Computed values

- A15 Nb3Ir, silicon atom occupying an iridium lattice site, 25% Si: TM density of states within about 0.4 eV of the Fermi level 0.851 states/eV per atom
- Pd5Se (P-1): DFT-LDA density of states within about 0.4 eV of the Fermi level 0.784 states/eV per atom
- SrPt4Ga2 (P42/mnm): DFT (r2SCAN) density of states within about 0.4 eV of the Fermi level 0.360 states/eV per atom
- TiMoSe2Te2 (P3m1), iodine atom occupying a tellurium lattice site (next to 3 Mo), 12.5% I: optB88-vdW density of states within about 0.4 eV of the Fermi level 0.577 states/eV per atom
- Cs2TaBr6 (Fm-3m): rev-vdW-DF2 density of states within about 0.4 eV of the Fermi level 0.788 states/eV per atom
- Y4SiSb2 (I-42d), bismuth atom occupying an antimony lattice site, 1 in 8: HSEsol density of states within about 0.4 eV of the Fermi level 0.689 states/eV per atom
- Ta2Si (I4/mcm), magnesium atom occupying a silicon lattice site, 1 in 8: hybrid DFT (HSE06) density of states within about 0.4 eV of the Fermi level 0.448 states/eV per atom
- Ba5SbP2 (Fmmm): DFT (r2SCAN) density of states within about 0.4 eV of the Fermi level 0.524 states/eV per atom
- Ta2NbNi3Al6 (Cm), neutral niobium-on-aluminum antisite defect (site 1 of 6), 36-atom cell: HISS density of states within about 0.4 eV of the Fermi level 0.412 states/eV per atom
- Hf4Zr3N7 (C2/m), neutral N vacancy (site 2 of 4), 42-atom cell: hybrid DFT (HSE06) density of states within about 0.4 eV of the Fermi level 0.290 states/eV per atom
- AuCu2In (I-4m2), neutral In-on-Au antisite, 36-atom cell: DFT (r2SCAN) density of states within about 0.4 eV of the Fermi level 0.248 states/eV per atom
- Cu3Au-type VIr3, palladium atom occupying an iridium lattice site, 1 in 24: HISS density of states within about 0.4 eV of the Fermi level 0.335 states/eV per atom
- LaPd (Pnma), zirconium atom occupying a lanthanum lattice site, 25% Zr: M06-SX density of states within about 0.4 eV of the Fermi level 0.561 states/eV per atom
- PuCu2Si2 (I4/mmm), Ni substituting for Cu, 1 in 10: DFT-LDA (remark: not the ground state) density of states within about 0.4 eV of the Fermi level 1.475 states/eV per atom, spin polarisation near the Fermi level 78.91 %, net spin moment of the cell 25.14 μB, largest spin moment on one atom 4.729 μB
- Zr10AlSnSb4 (C2): hybrid DFT (HSE06) density of states within about 0.4 eV of the Fermi level 0.539 states/eV per atom
- LaPt3PdB (P-31m): MS0 density of states within about 0.4 eV of the Fermi level 0.342 states/eV per atom
- VCoPt14 (P4/mmm), neutral platinum vacancy (site 2 of 5), 32-atom cell: BEEF-vdW density of states within about 0.4 eV of the Fermi level 1.280 states/eV per atom, spin polarisation near the Fermi level -3.45 %, largest spin moment on one atom 2.055 μB
- Mg9In2Al (P4/mmm), neutral interstitial nitrogen atom, 48-atom cell: DFT (r2SCAN) density of states within about 0.4 eV of the Fermi level 0.383 states/eV per atom
- NiAs-type CoSb: DFT-LDA density of states within about 0.4 eV of the Fermi level 0.756 states/eV per atom
- TiNb2Ge6 (C222): optB88-vdW density of states within about 0.4 eV of the Fermi level 0.336 states/eV per atom
- LaIrCoSi2 (I-4m2), zinc atom occupying a cobalt lattice site, 1 in 5: hybrid DFT (HSE06) density of states within about 0.4 eV of the Fermi level 0.291 states/eV per atom
- Sn2S3Te (P3m1), neutral tellurium vacancy, 24-atom cell: SCAN density of states within about 0.4 eV of the Fermi level 0.271 states/eV per atom
- Fe11Si (C2/m): DFT (PBEsol) density of states within about 0.4 eV of the Fermi level 0.907 states/eV per atom, spin polarisation near the Fermi level 20.90 %, largest spin moment on one atom 2.368 μB
- Ti4VMo (Amm2): DFT (PBEsol) density of states within about 0.4 eV of the Fermi level 1.624 states/eV per atom, highest zone-centre vibration of the computed cell 266.5 cm⁻¹